DFT results

formula, space group, method, computed band gap [eV]
Li3AlF6 (lithium aluminum fluoride), "R3, no. 146", GGA-PBEsol, 8.31